compound	space group	theory	result
trigonal MnZr₃Se₇	P3̄, trigonal	r2SCAN+rVV10	formation enthalpy -1.4 eV/atom
rhombohedral NiMnGe₂O₆	R3̄, rhombohedral	r2SCAN+U	density 5.86 g/cc; E_hull (compound itself excluded from the hull) 15 meV/atom
Ba2PdSe	R-3m	r2SCANh	formation enthalpy -1.4 eV/atom
trigonal Ni₂GeMoRe₂O₁₄	P3̄1c, trigonal	r2SCAN+U+rVV10	density 5.87 g/cc; E_hull (compound itself excluded from the hull) 79 meV/atom